ωB97X-D3(BJ) gives the ligand-exchange pathway from RuH3Cl + SiH4 to RuH4 + SiH3Cl in the gas phase a r(Si-H) for the reacting bond of reactant 2 of 1.48 Å, a Mayer bond order of the reacting Si-H bond in the second reactant of 0.96 and a q_Hirshfeld(Si) in reactant 2 of 0.29 e.

ωB97X-D3(BJ) predicts that the ligand-exchange channel leading from SiH(CH3)2(N(CH3)2) + SiH4 to SiH2(CH3)(N(CH3)2) + SiH3CH3 in the gas phase has a r(Si–H) for the bond formed in the first product of 1.49 Å, a Mayer bond order of the first product's new silicon–hydrogen bond of 0.95, a Hirshfeld charge q(Si) in the first product of 0.36 e, a length of the newly formed Si–C bond in the second product of 1.87 Å, a Mayer bond order (MBO) of the newly formed Si–C bond in the second product of 1.10 and a net charge on Si in the second product from Hirshfeld population analysis of 0.31 e.

B3LYP-D4/C-PCM gives the first transition state in the aqueous oxidation of the Si-H bond of Si-H at a corner of a ten-atom cage cut from silicon and capped with H, as on a (111) face (a cluster model of silicon) by H2O2 with NH3 (3 further explicit waters, etchant at 1 mol/L, its parts already together, multistep oxidation; at this point: Si-O forms) a Si–H distance to the leaving group of 1.490 Å, a modulus of the imaginary frequency ωi of 83 1/cm, a Si-O distance (forming bond) of 2.352 Å and an angle between the incoming and leaving groups at the reaction center of 78 °.

B3LYP-D4/C-PCM gives the first transition state in the aqueous oxidation of the Si-H bond of Si(OH)3-H by ClO⁻ (3 further explicit waters, etchant at 1 mol/L, multistep oxidation; at this point: Si-O forms) a Si–H distance to the leaving group of 1.471 Å, a modulus of the imaginary frequency ωi of 68 1/cm, a Si-O distance (forming bond) of 2.239 Å and an angle between the incoming and leaving groups at the reaction center of 79 °.

B3LYP-D4/C-PCM predicts that the first intermediate in the aqueous cleavage of the Si-H bond of Si(CH3)3-H (a cluster model of hydrogen-rich SiC or SiCO) by F⁻ (3 further explicit waters, etchant at 1 mol/L, associative path; at this point: adduct) has a Si–H distance to the leaving group of 1.603 Å, a silicon–fluorine distance in the new bond of 1.993 Å and an angle between the newly formed bond and the leaving-group bond of 174 °.

B3LYP-D4/C-PCM predicts that the transition state in the aqueous oxidation of the Si-H bond of SiH(GeH3)2-H (a cluster model of SiGe) by peracetic acid with HF (3 further explicit waters, etchant at 1 mol/L, its parts already together, one-step oxidation; at this point: Si-O forms, H-O forms, Si-H breaks, O-O breaks and 4 H transfers) has a Si–H distance to the leaving group of 1.558 Å, a modulus of the imaginary frequency ωi of 596 1/cm, a Si-O distance (forming bond) of 1.811 Å and an angle between the incoming and leaving groups at the reaction center of 62 °.

B3LYP-D4/C-PCM predicts that the second transition state in the aqueous oxidation of the Si-H bond of Si(SiH3)3-H (a cluster model of silicon) by H2O2 (2 further explicit waters, etchant at 1 mol/L, multistep oxidation; at this point: H-O forms, Si-H breaks and O-O breaks) has a Si–H distance to the leaving group of 1.550 Å and a modulus of the imaginary frequency ωi of 547 1/cm.